DFT results

GW (G₀W₀@PBE) run on rutile SnO2 in P42/mnm, -4.5% biaxial strain in the (001) plane finished: theoretical E_gap = 2.84 eV; vs expt.: SnO2 (P42/mnm): band gap = 3.7 eV (n-type)
B3PW91 run on rock-salt BaS in Fm-3m finished: theoretical E_gap = 3.64 eV; vs expt.: band gap = 3.81 eV (NaCl type, single crystal, 2 K, indirect, X conduction band to Gamma valence band)
GW (G₀W₀@PBE) run on zinc-blende cadmium selenide in F-43m finished: theoretical E_gap = 1.26 eV; vs expt.: band gap = 1.7 eV (sphalerite, 300 K, direct)
GLLB-SC run on diamond (carbon), +2% biaxial strain parallel to (001), zero out-of-plane strain finished: theoretical E_gap = 4.62 eV; vs expt.: unstrained C (diamond II, Fd-3m): band gap = 5.47 eV